First-principles data

| Formula | System | Method | Remark | Result |
|---|---|---|---|---|
| O-vacancy center (2 adjacent O exchanged for 2 N) near the interface in model 2 of the all-amorphous SiO₂-on-InGaZnO₄ heterostructure | at a depth of 6.6 Å in amorphous InGaZnO₄ from interface 1 | TASK | one site in one model; a metastable level in HSE06; involves a charge at which two N have bonded as N2 or its anion; includes a wider rearrangement of the stack; an unsure charge correction; the same calculation in HSE06 missed its lab check | (+5/+4) charge transition level above the VBM of amorphous InGaZnO₄ 1.45 eV |
| N_O point defect close to the interface of amorphous Al₂O₃ on amorphous InGaZnO₄ | a-Al₂O₃ side, 2.6 Å from interface 2, site with 2 Al nearest neighbors | HSE06 | one site in one model; a metastable level; the glass itself may hold the carrier; not converged with the cell's size; its depth differs with its charge; this method missed its lab check | (+3/+2) charge transition level above the VBM of amorphous InGaZnO₄ 0.52 eV; trap depth below the conduction band of amorphous InGaZnO₄, +3/+2 transition 2.10 eV; (+3/+2) charge transition level above the VBM of amorphous Al₂O₃ 0.30 eV; trap depth below the conduction band of amorphous Al₂O₃, +3/+2 transition 5.14 eV |